Calculated properties

amorphous InGaZnO4 with 6.9 OH per nm², F atom (bonded to Si, and to In of the surface) of intact adsorbed SiF4, coverage 0.86 per nm² | PBEsol ΔSCF on r²SCAN+rVV10 geometries (remark: not checked against measurements; one small patch, and a learned potential made the glass; the surface is metastable, as it has a lower form; a bond of the surface opens) | F 1s core-level shift (CLS) from the line of F bound to Si in gas-phase SiF4 -4.27 eV
c-In2O3, v_{In}-v_{O} associate, charge 0, spin 1/2, on the In site with 6 O at a mean 2.19 Å, about C1 symmetry, nucleus: In with 6 O at 2.11 to 2.22 Å, 4.66 Å from the atom with the most spin | PBEsol on HSE06 geometries (remark: this charge is never the stable one; the isotropic part lacks core polarization) | indium-115 isotropic HFC constant -27.0 MHz | ¹¹⁵In dipolar hyperfine coupling T (A∥ = A_iso + 2T) 1.47 MHz
InGaZnO4 (R3m) with F on 1.56% of the O sites (7.7×10²⁰ cm⁻³), crystal with Ga and Zn in separate layers, periodic array of neutral dopants, site beside 1 Ga and 3 Zn, at the undoped r2SCAN lattice, site symmetry 3m, no spin-orbit coupling | LAK on r²SCAN geometries (remark: the same calculation in HSE06 missed its lab check; another form is close in energy, and other methods may prefer it) | theoretical band gap change of the undoped host at the same electron concentration in a jellium background 0.010 eV | optical band gap widening (undoped host, same electron concentration, jellium background) 0.990 eV | electron optical effective mass (undoped host, same electron concentration, jellium background) 0.393 m0 | unscreened plasma frequency of the undoped host with the same number of electrons in a jellium background 1.64 eV
β-Si3N4(0001) with a NH2 coverage of 6.0 nm⁻² and a NH coverage of 6.0 nm⁻², etch step (*N)2(*NH)SiF + MeOH(g) → (*N)2SiF(OCH3)···*NH2 (MeOH adding across the Si-N back bond (to *NH)), cell area 1.50 nm² | r²SCAN+rVV10 | q_TS(Si) of the reacting atom (Bader) 3.24 e | q_TS(N) of the reacting atom (Bader) -1.91 e | q_TS(O) of the reacting atom (Bader) -1.26 e | q_TS(H) of the reacting atom (Bader) 0.55 e
rhombohedral YOF (R-3m), interstitial H | r²SCAN with HSE06 band edges (remark: a lower state may be missing) | most positive stable charge state 1 e | lowest stable charge state -1 e
bare molybdenum(110) versus amorphous SiO2, OH coverage 4.1 nm⁻², initial uptake of bis(ethylbenzene)molybdenum after the inhibitor acetylacetone (enol) (100 Pa; a full layer wherever it stays), precursor gas at 10 Pa | transition-state theory on optB88-vdW//r²SCAN+rVV10 (no better than guessing on published processes) (remark: r2SCAN+rVV10 missed its lab check on sticking probabilities; first steps on ideal surfaces, not a film's selectivity; one patch of a glass that a learned potential made; the limits are for a further step that takes 1 s or no time; the slab has a lower form; this approach missed its lab check on selectivity; uptake on Mo(110) is rough; uptake on SiO2 is rough) | lower bound on the uptake rate on Mo(110) relative to that on SiO2 at 150 °C, as log10 -19.0 | lower bound on the uptake rate on Mo(110) relative to that on SiO2 at 250 °C, as log10 -13.8 | lower bound on the uptake rate on Mo(110) relative to that on SiO2 at 350 °C, as log10 -11.1 | orders of magnitude by which uptake on Mo(110) is faster than on SiO2 at 150 °C, upper limit -15.8 | orders of magnitude by which uptake on Mo(110) is faster than on SiO2 at 250 °C, upper limit -9.5 | orders of magnitude by which uptake on Mo(110) is faster than on SiO2 at 350 °C, upper limit -5.3
unpassivated Ge(111)-2×2 surface with germanium adatoms, reaction Ge2H6(g) → GeH3* + GeH3* (dissociative adsorption; GeH3 goes to the Ge adatom and GeH3 to the Ge rest atom) at an adatom and the nearest rest atom (bare Ge and bare Ge), surface supercell of 1.66 nm² | transition-state theory on rev-vdW-DF2//r²SCAN+rVV10 (remark: r2SCAN+rVV10 missed its lab check on barriers) | common logarithm of the barrier-crossing frequency per free site, in s⁻¹, from the gas at 1 Torr and 300 °C -2.9 | common logarithm of the barrier-crossing frequency per free site, in s⁻¹, from the gas at 1 Torr and 400 °C -2.1 | common logarithm of the barrier-crossing frequency per free site, in s⁻¹, from the gas at 1 Torr and 500 °C -1.6 | base-10 logarithm of the rate constant (s⁻¹) at 300 °C, with the adsorbed state as the initial state 4.6 | base-10 logarithm of the rate constant (s⁻¹) at 400 °C, with the adsorbed state as the initial state 5.7 | base-10 logarithm of the rate constant (s⁻¹) at 500 °C, with the adsorbed state as the initial state 6.5
cubic SrTiO3, Ru_{Ti} defect, chemical potentials referenced to the elemental phases | r²SCAN with HSE06 band edges (remark: not checked against measurements) | formation energy with the Fermi level at midgap 6.43 eV | most stable charge state with the Fermi level at midgap 1 e
H-terminated Si(110) (one H per surface Si atom), etch step (*Si)(*SiH)2SiCl + HCl(g) → (*SiH)2SiCl2 + *SiH (HCl breaking the Si-Si back bond), in-plane cell area of 1.25 nm² | transition-state theory on rev-vdW-DF2//r²SCAN+rVV10 (remark: r2SCAN+rVV10 missed its lab check on barriers) | log10 of the elementary-step rate per free surface site in s⁻¹ from the gas at p = 1 Torr and T = 25 °C -29.0 | log10 of the elementary-step rate per free surface site in s⁻¹ from the gas at p = 1 Torr and T = 250 °C -15.0 | log10 of the elementary-step rate per free surface site in s⁻¹ from the gas at p = 1 Torr and T = 600 °C -7.4 | log10 of the forward rate constant (s⁻¹) at 25 °C, starting from the adsorbed reactant -22.7 | log10 of the forward rate constant (s⁻¹) at 250 °C, starting from the adsorbed reactant -7.7
aqueous [Co(SO4)(H2O)5], octahedral, quartet, ligand bound by 1 sulfuryl O; ligand, in any protonation state: sulfate | B3LYP-D4/C-PCM with no outer waters | bond length r(O-H) at the H bearing the most positive charge 0.971 Å | ZPE correction 369.3 kJ mol⁻¹ | cobalt coordination number (CN) 6
an extra Mg atom in fluorosilicate glass (SiOF) with 7% F, mean over cells' lowest sites | DD-PBE0 on r²SCAN geometries (remark: not checked against measurements; the glass is a bond-switching model) | transition level ε(2+/0) measured from the VBM 6.67 eV
Nb_4 cluster on the clean TiN(100) surface, most stable configuration found, no reaction with the surface | PBEsol (remark: the same calculation in r2SCAN+rVV10 missed its lab check; a much lower form may have been missed; the program warned about an electronic state) | average binding energy per atom of the supported cluster, free-atom reference (positive = bound) 6.21 eV